Computed values

Calculations on NaHoO2 (R-3m) with PBEsol+SOC yield a maximum local spin moment of 3.720 μ_B and a maximum absolute local orbital moment of 3.142 μ_B.